Simulation summary

Task: estimate the r2SCAN+rVV10 result for Pu4C2Br5 (C2/m).
Answer: ħω_p 0.40 eV, rms Fermi velocity ⟨v_F²⟩^(1/2) 0.66 ×10⁵ m/s, figure of merit ρ0λ 264 ×10⁻¹⁶ Ω m², smallest principal plasma frequency 0.28 eV, plasma frequency along the direction where it is highest 0.52 eV and ρλ product along the best axis 174 ×10⁻¹⁶ Ω m²

Task: estimate the r2SCAN + spin-orbit coupling result for orthorhombic KNa2AlP2 (Ibam, No. 72).
Answer: energy separation of the spin-split valence bands 0.00 meV, VB spin-splitting coefficient α 0.00 eV Å, spin splitting of the conduction band 0.00 meV and conduction-band spin-splitting constant α 0.00 eV Å